Within PBEsol, orthorhombic GdOF in #67 is found to have a calculated density of 8.862 g/cm^3, an average nearest-neighbor distance of 2.303 Å, an a-axis lattice constant of 4.850 Å, a b lattice parameter of 4.854 Å, a c lattice constant of 6.121 Å and a mean bond length between the Gd site and its 9 nearest neighbours of 2.415 Å. When GdOF (phase not stated) is measured, the density is 7.67 g/cm³.
Within r2SCAN, tetragonal Co6InSb in #123 is found to have a calculated density of 9.153 g/cm^3, an average nearest-neighbor distance of 2.652 Å and a mean bond length between the Co site and its 12 nearest neighbours of 2.665 Å.
monoclinic La2Cu2Au3 in #12 was studied in r2SCAN, where its calculated density equals 11.31 g/cm^3, its average nearest-neighbor distance equals 2.790 Å, its a-axis lattice constant equals 10.20 Å, its b lattice parameter equals 4.175 Å, its c lattice constant equals 7.347 Å and its lattice parameter β (conventional cell) equals 110.8 °.
orthorhombic Y2NiPdGa in #44 was studied in r2SCAN, where its calculated density equals 7.007 g/cm^3, its average nearest-neighbor distance equals 2.655 Å, its a-axis lattice constant equals 4.271 Å, its b lattice parameter equals 8.329 Å, its c lattice constant equals 5.498 Å and its mean bond length between the Ga site and its 4 nearest neighbours equals 2.586 Å.
Within r²SCAN+rVV10, orthorhombic CdTeMoO6 in #18 is found to have a calculated density of 5.764 g/cm^3, an average nearest-neighbor distance of 1.862 Å, an a-axis lattice constant of 5.261 Å, a b lattice parameter of 5.262 Å, a c lattice constant of 8.991 Å and a mean bond length between the Cd site and its 6 nearest neighbours of 2.371 Å. In experiments on CdTeMoO6 (tetragonal, P-421m), the density is 5.59 g/cm³ (directly measured density).
orthorhombic PdCuAuIn in #47 was studied in PBEsol, where its calculated density equals 12.71 g/cm^3, its average nearest-neighbor distance equals 2.757 Å, its a-axis lattice constant equals 3.826 Å, its b lattice parameter equals 3.971 Å, its c lattice constant equals 4.142 Å and its mean bond length between the Cu site and its 12 nearest neighbours equals 2.815 Å.
MgNbO3 in Cmcm was studied in r2SCAN, where its calculated density equals 3.595 g/cm^3, its average nearest-neighbor distance equals 1.912 Å, its a-axis lattice constant equals 5.752 Å, its b lattice parameter equals 9.984 Å, its c lattice constant equals 5.316 Å and its average distance from the Nb site to its first coordination shell equals 1.774 Å.
Within r2SCAN, Ni8Cd in I4/mmm is found to have a calculated density of 9.386 g/cm^3, an average nearest-neighbor distance of 2.421 Å, an a-axis lattice constant of 7.613 Å, a c lattice constant of 3.553 Å and a mean bond length between the Cd site and its 12 nearest neighbours of 2.600 Å.
Within PBEsol, tetragonal FeRh4ZnPb2 in #123 is found to have a calculated density of 12.72 g/cm^3, an average nearest-neighbor distance of 2.726 Å, an a-axis lattice constant of 4.211 Å, a c lattice constant of 6.971 Å and a mean bond length between the Pb site and its 8 nearest neighbours of 2.733 Å.
trigonal Zr2PtS6 in #164 was studied in r²SCAN+D3(BJ), where its calculated density equals 4.953 g/cm^3, its average nearest-neighbor distance equals 2.503 Å, its a-axis lattice constant equals 3.621 Å, its c lattice constant equals 16.83 Å and its mean bond length between the Zr site and its 6 nearest neighbours equals 2.552 Å.
GdAu2Ge2 in I4/mmm was studied in PBEsol, where its calculated density equals 11.84 g/cm^3, its average nearest-neighbor distance equals 2.649 Å, its a-axis lattice constant equals 4.330 Å, its c lattice constant equals 10.42 Å and its mean bond length between the Au site and its 4 nearest neighbours equals 2.582 Å.
tetragonal Fe2Ni12GaGe in #139 was studied in PBEsol, where its calculated density equals 9.213 g/cm^3, its average nearest-neighbor distance equals 2.459 Å, its a-axis lattice constant equals 4.968 Å, its c lattice constant equals 13.99 Å and its mean bond length between the Ge site and its 12 nearest neighbours equals 2.495 Å.
Within r2SCAN, orthorhombic Cu2HgSnS2Se2 in #40 is found to have a calculated density of 6.048 g/cm^3, an average nearest-neighbor distance of 2.393 Å, an a-axis lattice constant of 7.912 Å, a b lattice parameter of 8.105 Å and a c lattice constant of 11.45 Å.
Within r2SCAN, rhombohedral VSi3C4 in #160 is found to have a calculated density of 3.565 g/cm^3, an average nearest-neighbor distance of 1.894 Å, an a-axis lattice constant of 3.090 Å, a c lattice constant of 30.97 Å and a mean bond length between the V site and its 4 nearest neighbours of 1.965 Å.
Within r2SCAN, tetragonal RhPt5Ag4 in #123 is found to have a calculated density of 15.82 g/cm^3, an average nearest-neighbor distance of 2.748 Å, an a-axis lattice constant of 2.765 Å, a c lattice constant of 20.73 Å and a mean bond length between the Ag site and its 12 nearest neighbours of 2.845 Å.
tetragonal Pt6InSb in #123 was studied in r2SCAN, where its calculated density equals 17.86 g/cm^3, its average nearest-neighbor distance equals 2.848 Å, its a-axis lattice constant equals 4.027 Å, its c lattice constant equals 8.069 Å and its mean bond length between the Pt site and its 12 nearest neighbours equals 2.849 Å.
trigonal Sc3VC2P2 in #164 was studied in r2SCAN, where its calculated density equals 3.949 g/cm^3, its average nearest-neighbor distance equals 2.324 Å, its a-axis lattice constant equals 3.298 Å, its c lattice constant equals 24.26 Å and its mean bond length between the Sc site and its 3 nearest neighbours equals 2.290 Å.
Within r2SCAN, cubic Li2LaRuO6 in #225 is found to have a calculated density of 3.931 g/cm^3, an average nearest-neighbor distance of 2.134 Å, an a-axis lattice constant of 8.393 Å and a mean bond length between the Li site and its 12 nearest neighbours of 2.977 Å.
Within r2SCAN, monoclinic PbAg2IrF8 in #10 is found to have a calculated density of 7.246 g/cm^3, an average nearest-neighbor distance of 2.144 Å, an a-axis lattice constant of 4.264 Å, a b lattice parameter of 7.567 Å, a c lattice constant of 5.496 Å and a lattice parameter β (conventional cell) of 97.45 °.
Within r2SCAN, CuNiO2 in R-3m is found to have a calculated density of 6.194 g/cm^3, an average nearest-neighbor distance of 1.849 Å, an a-axis lattice constant of 2.913 Å, a c lattice constant of 16.88 Å and a mean bond length between the Ni site and its 6 nearest neighbours of 1.957 Å.
Within r2SCAN, orthorhombic Au2ZnGeS2Se2 in #42 is found to have a calculated density of 6.869 g/cm^3, an average nearest-neighbor distance of 2.363 Å, an a-axis lattice constant of 7.669 Å, a b lattice parameter of 8.024 Å and a mean bond length between the Au site and its 4 nearest neighbours of 2.541 Å.
Within r2SCAN, orthorhombic MoAs in #63 is found to have a calculated density of 8.958 g/cm^3, an average nearest-neighbor distance of 2.568 Å, an a-axis lattice constant of 3.279 Å, a b lattice parameter of 9.006 Å, a c lattice constant of 12.87 Å and an average distance from the Mo site to its first coordination shell of 2.607 Å.
tetragonal V5Nb3 in #123 was studied in r2SCAN, where its calculated density equals 7.331 g/cm^3, its average nearest-neighbor distance equals 2.651 Å, its a-axis lattice constant equals 3.100 Å, its c lattice constant equals 12.57 Å and its mean bond length between the Nb site and its 8 nearest neighbours equals 2.738 Å.
Within HSE06, cubic Ca2ZrPdO6 in #225 is found to have a calculated density of 4.976 g/cm^3, an average nearest-neighbor distance of 2.120 Å, an a-axis lattice constant of 7.932 Å and a mean bond length between the Ca site and its 12 nearest neighbours of 2.805 Å.
monoclinic C7H5Sb in #7 was studied in r²SCAN+D3(BJ), where its calculated density equals 2.066 g/cm^3, its average nearest-neighbor distance equals 1.188 Å, its a-axis lattice constant equals 3.986 Å, its b lattice parameter equals 5.761 Å, its c lattice constant equals 15.16 Å and its lattice parameter β (conventional cell) equals 103.1 °.
monoclinic Sr2LuInTe4 in #10 was studied in r2SCAN, where its calculated density equals 5.794 g/cm^3, its average nearest-neighbor distance equals 3.173 Å, its a-axis lattice constant equals 7.820 Å, its b lattice parameter equals 4.598 Å, its c lattice constant equals 8.205 Å and its lattice parameter β (conventional cell) equals 108.6 °.
Within r²SCAN+D3(BJ), Zr2PtS2Se4 in P3m1 is found to have a calculated density of 6.006 g/cm^3, an average nearest-neighbor distance of 2.586 Å, an a-axis lattice constant of 3.717 Å, a c lattice constant of 17.50 Å and a mean bond length between the Pt site and its 6 nearest neighbours of 2.510 Å.
orthorhombic Sr4MgZn3 in #65 was studied in r2SCAN, where its calculated density equals 3.842 g/cm^3 and its average nearest-neighbor distance equals 3.386 Å.
Within PBEsol, Sc4Mn4PbSi3 in I4mm (spins alternating (101) planes) (remark: doubtful: the cells may differ in a second way, such as a distortion that only some of them made, so their differences needn't come from the stated change) is found to have a calculated density of 5.869 g/cm^3 and an average nearest-neighbor distance of 2.431 Å.
Within PBEsol, PdCl2 in Pa-3 is found to have a calculated density of 5.300 g/cm^3, an average nearest-neighbor distance of 2.475 Å, an a-axis lattice constant of 6.057 Å and a mean bond length between the Cl site and its 3 nearest neighbours of 2.475 Å. When PdCl2 (orthorhombic, Pnnm) is measured, the density is 4 g/cm³ (291 K).
Re3Pb in P4mm was studied in r2SCAN, where its calculated density equals 17.66 g/cm^3, its average nearest-neighbor distance equals 2.588 Å, its a-axis lattice constant equals 4.114 Å, its c lattice constant equals 4.256 Å and its mean bond length between the Re site and its 12 nearest neighbours equals 2.975 Å.
Within r2SCAN, Mg2PAs3 in Cmc21 is found to have a calculated density of 3.466 g/cm^3, an average nearest-neighbor distance of 2.385 Å, an a-axis lattice constant of 12.43 Å, a b lattice parameter of 7.156 Å, a c lattice constant of 6.558 Å and an average distance from the As site to its first coordination shell of 2.314 Å.